{"compound": "acid ionization [Al(C2H5O7P2)(H2O)4](aq) ⇌ H⁺(aq) + [Al(C2H4O7P2)(H2O)4]⁻(aq)", "system": "ligand, in any protonation state: 1-hydroxyethane-1,1-diphosphonate", "method": "ωB97M-V/SMD//B3LYP-D4 with 12 explicit outer waters", "remark": "this method missed its lab check; the method's mean absolute error on like measurements is 1.6 log units", "pK_a at 25 °C": 4.7, "ΔG° of reaction at 25 °C [kJ/mol]": 27.0}
{"compound": "trisilylamine adsorbed on bare TiN(100)", "system": "coverage 0.86 per nm², reacted: its N on 1 Ti, 2 of its Si on 1 N, 4 of its H on 1 Ti, rearranged, and in the adsorbate 1 Si-H bond opened and 1 Si-H bond formed", "method": "rev-vdW-DF2", "remark": "the same calculation in r2SCAN+rVV10 missed its lab check; other products may be lower", "ΔE_ads, reactive, from the gas phase (exothermic < 0) [eV]": -2.06}
{"compound": "amorphous phase of InGaZnO4 (3 K/ps quench)", "system": "Ga atom (bonded to 4 O; 3.39 Å from the defect) at interstitial H (charge -1; as H on metal; nearest metals Zn at 1.8 Å, In at 2.0 Å, Zn at 2.1 Å, Ga at 3.1 Å and Ga at 3.4 Å)", "method": "r2SCAN", "remark": "such values missed their lab check; a learned potential made the glass; usually not the lowest form at this charge; includes a lasting rearrangement of the glass", "⁷¹Ga quadrupole coupling constant (C_Q) [MHz]": -16.0, "electric field gradient asymmetry parameter": 0.89}
{"compound": "HZO (HfZrO4)", "space_group": "Pc", "system": "defect pair of a F-on-O substitution and an interstitial H atom (F_O–H_i), polar orthorhombic phase, Hf and Zr in alternate (001) planes, charge -1, spin 1/2, on the O site with 1 Hf and 2 Zr at a mean 2.11 Å, about C1 symmetry, nucleus: H with 2 Zr at 2.04 to 2.16 Å, 1 Hf at 2.05 Å, 1 F at 2.10 Å and 3 O at 2.24 to 2.32 Å, part of the defect, 2.16 Å from the atom with the most spin", "method": "DD-PBE0 on HSE06 geometries", "remark": "this charge is never the stable one", "isotropic component of the ¹H hyperfine tensor [MHz]": -19.1, "¹H anisotropic hyperfine constant b (A∥ = a + 2b) [MHz]": -4.94, "N↑ − N↓ in the atom's Voronoi cell [electrons]": 0.070}
{"compound": "reactant complex of the gas-phase ligand exchange Rh(MeCp)(chd) + AlH3 → RhH(chd) + AlH2(MeCp)", "system": "singlet; chd: 1,3-cyclohexadiene", "method": "ωB97M-V//ωB97X-D3(BJ)", "remark": "not checked against measurements", "relative enthalpy at 298 K (vs. separated reactants) [kJ/mol]": -50.8}
{"compound": "diamond cubic Si", "space_group": "Fd-3m", "system": "Os on Si's site, charge 0, atom: Si with 1 Os at 2.32 Å and 3 Si at 2.37 Å, 2.3 Å from the defect", "method": "HSE06 ΔSCF on r2SCAN geometries", "remark": "such values missed their lab check; one k-point can split like atoms by about 0.3 eV; the frozen core may make Si's shifts 10 to 20% too large", "Si 2p XPS chemical shift relative to the defect-free host [eV]": -0.18}
{"compound": "gas-phase reaction GeCl4 → GeCl3 + Cl", "method": "a collision-limit estimate on CCSD(T)//PBE0-D3(BJ)", "remark": "not checked against measurements", "upper-limit estimate of log10(k_∞ / s⁻¹) at T = 200 °C": -23.1, "upper-limit estimate of log10(k_∞ / s⁻¹) at T = 300 °C": -16.0, "upper-limit estimate of log10(k_∞ / s⁻¹) at T = 400 °C": -11.0}
{"compound": "dissociative attachment process e + AlBr2I → I⁻ + AlBr2 in the gas phase", "method": "r2SCAN-D4//ωB97X-D3(BJ)", "remark": "not checked against measurements", "thermochemical threshold at 0 K [eV]": 0.30}
{"compound": "*CH3C(C)CH → *CH3CC + *CH on the Si-terminated (10-12) facet of TaSi2", "method": "RPBE//rev-vdW-DF2", "energy barrier for the surface reaction from the adsorbed initial state [eV]": 1.66}
{"compound": "reaction Cu(dmap)* → Cu(CH3N(CH3)CH2C(CH3)O)* + H* on Al-terminated θ-CuAl2(001)", "system": "dmap: 1-dimethylamino-2-propoxide", "method": "rev-vdW-DF2", "remark": "this method missed its lab check; the barrier may be too low, as DFT didn't follow the whole path", "energy barrier for the surface reaction from the adsorbed initial state [eV]": 1.66}
{"compound": "hydroxylated α-Al2O3(0001), with 15.3 bridging OH per nm²", "system": "Si atom (in C4H12NSi; bonded to 2 H and N, and to O of the surface) of the adsorbed product of the step O-H* + SiH2(NEt2)2 → O-SiH2(NEt2)* + HNEt2, coverage 0.73 per nm²", "method": "PBEsol ΔSCF on r2SCAN+rVV10 geometries", "remark": "its lab check passed, but had no case like this; the product may have lower forms", "Si 2p3/2 BE (vs. E_vac of the adsorbate-free surface, one-point calibration to experiment) [eV]": 105.43}
{"compound": "perovskite-structured LaScO3", "system": "pseudomorphic (001) layer, equibiaxial strain -3%, crystal symmetry P21/m, pseudocubic axis convention a ≤ b", "method": "PBEsol on r2SCAN+rVV10 geometries", "remark": "not checked against measurements", "average Born effective charge of La along the a axis [e]": 4.28, "mean Born charge of lanthanum in the b direction [e]": 3.98, "mean cc component of the Born effective charge tensor of La [e]": 4.40, "average Born effective charge of Sc along the a axis [e]": 4.18, "mean Born charge of scandium in the b direction [e]": 4.12, "mean cc component of the Born effective charge tensor of Sc [e]": 3.89}